{"formula": "rhombohedral VHf3Mg4N8", "sg": "R-3m", "case": "double counting: fixed, bands: r2scan, kelvin: 600", "xc": "r2SCAN+DMFT at 600 K with a fixed double counting, paramagnetic", "DMFT bandgap Eg in the PM phase [eV]": 0.0, "largest screened local moment along one axis from paramagnetic DMFT [μ_B]": 0.86, "largest single-axis instantaneous local moment from dynamical mean-field theory [μ_B]": 1.73}
{"formula": "HfTi2O", "sg": "Cmmm", "xc": "PBEsol+DMFT at 600 K with a fixed double counting, paramagnetic", "DMFT bandgap Eg in the PM phase [eV]": 0.0, "DMFT mass enhancement": 1.13, "DMFT Sommerfeld coefficient Cel/T per formula unit [mJ/(mol K²)]": 5.7, "DMFT instantaneous local magnetic moment [μ_B]": 1.59, "long-lived local magnetic moment (DMFT) [μ_B]": 0.10}
{"formula": "BaNi2Pd3", "sg": "P6/mmm", "case": "u: 3.0, double counting: fixed, kelvin: 600", "xc": "PBEsol+DMFT at 600 K with U = 3 eV and a fixed double counting, paramagnetic", "DMFT bandgap Eg in the PM phase [eV]": 0.0, "DMFT mass enhancement": 1.40, "DMFT Sommerfeld coefficient Cel/T per formula unit [mJ/(mol K²)]": 27.8, "largest screened local moment along one axis from paramagnetic DMFT [μ_B]": 0.40, "largest single-axis instantaneous local moment from dynamical mean-field theory [μ_B]": 1.05}
{"formula": "orthorhombic Mn5MoC2", "sg": "Cmmm", "case": "double counting: fixed, bands: pbesol, kelvin: 600", "xc": "PBEsol+DMFT at 600 K with a fixed double counting, paramagnetic", "DMFT bandgap Eg in the PM phase [eV]": 0.0, "largest screened local moment along one axis from paramagnetic DMFT [μ_B]": 2.09, "largest single-axis instantaneous local moment from dynamical mean-field theory [μ_B]": 2.78}
{"formula": "Ti5Fe2C5Sb", "sg": "P4/mmm", "case": "double counting: fixed, bands: r2scan, kelvin: 600", "xc": "r2SCAN+DMFT at 600 K with a fixed double counting, paramagnetic", "DMFT bandgap Eg in the PM phase [eV]": 0.0, "DMFT mass enhancement": 1.47, "DMFT Sommerfeld coefficient Cel/T per formula unit [mJ/(mol K²)]": 15.0, "largest screened local moment along one axis from paramagnetic DMFT [μ_B]": 0.47, "largest single-axis instantaneous local moment from dynamical mean-field theory [μ_B]": 1.75}
{"formula": "tetragonal GaV2Nb", "sg": "P4_2/mmc", "case": "double counting: fixed, bands: pbesol, kelvin: 600", "xc": "PBEsol+DMFT at 600 K with a fixed double counting, paramagnetic", "DMFT bandgap Eg in the PM phase [eV]": 0.0, "DMFT mass enhancement": 1.50, "DMFT Sommerfeld coefficient Cel/T per formula unit [mJ/(mol K²)]": 29.1, "largest screened local moment along one axis from paramagnetic DMFT [μ_B]": 0.70, "largest single-axis instantaneous local moment from dynamical mean-field theory [μ_B]": 2.02}
{"formula": "cubic Fe16Ti3Zr4Sc", "sg": "P-43m", "case": "double counting: fixed, bands: r2scan, kelvin: 600", "xc": "r2SCAN+DMFT at 600 K with a fixed double counting, paramagnetic", "DMFT bandgap Eg in the PM phase [eV]": 0.0, "largest screened local moment along one axis from paramagnetic DMFT [μ_B]": 0.59, "largest single-axis instantaneous local moment from dynamical mean-field theory [μ_B]": 1.87}
{"formula": "rhombohedral AlNiCo3Si3", "sg": "R3", "case": "double counting: fixed, bands: r2scan, kelvin: 600", "xc": "r2SCAN+DMFT at 600 K with a fixed double counting, paramagnetic", "DMFT bandgap Eg in the PM phase [eV]": 0.0, "DMFT mass enhancement": 1.27, "DMFT Sommerfeld coefficient Cel/T per formula unit [mJ/(mol K²)]": 2.6, "largest screened local moment along one axis from paramagnetic DMFT [μ_B]": 0.07, "largest single-axis instantaneous local moment from dynamical mean-field theory [μ_B]": 1.28}
{"formula": "LiTi(CN2)2", "sg": "Pbcn", "case": "double counting: fixed, bands: r2scan, kelvin: 600", "xc": "r2SCAN+DMFT at 600 K with a fixed double counting, paramagnetic", "DMFT bandgap Eg in the PM phase [eV]": 0.0, "largest screened local moment along one axis from paramagnetic DMFT [μ_B]": 0.68, "largest single-axis instantaneous local moment from dynamical mean-field theory [μ_B]": 1.44}
{"formula": "cubic NiCoCr3GeC", "sg": "F-43m", "case": "double counting: fixed, bands: r2scan, kelvin: 600", "xc": "r2SCAN+DMFT at 600 K with a fixed double counting, paramagnetic", "DMFT bandgap Eg in the PM phase [eV]": 0.0, "largest screened local moment along one axis from paramagnetic DMFT [μ_B]": 0.98, "largest single-axis instantaneous local moment from dynamical mean-field theory [μ_B]": 2.26}
{"formula": "hexagonal VNb4N6", "sg": "P-6c2", "case": "double counting: following, bands: r2scan, kelvin: 600", "xc": "r2SCAN+DMFT at 600 K, paramagnetic", "DMFT bandgap Eg in the PM phase [eV]": 0.0, "largest screened local moment along one axis from paramagnetic DMFT [μ_B]": 1.18, "largest single-axis instantaneous local moment from dynamical mean-field theory [μ_B]": 1.99}
{"formula": "hexagonal AlFe3Ti2", "sg": "P6_3/mmc", "case": "double counting: fixed, bands: pbesol, kelvin: 600", "xc": "PBEsol+DMFT at 600 K with a fixed double counting, paramagnetic", "DMFT bandgap Eg in the PM phase [eV]": 0.0, "DMFT mass enhancement": 2.42, "DMFT Sommerfeld coefficient Cel/T per formula unit [mJ/(mol K²)]": 101.3, "largest screened local moment along one axis from paramagnetic DMFT [μ_B]": 0.98, "largest single-axis instantaneous local moment from dynamical mean-field theory [μ_B]": 1.99}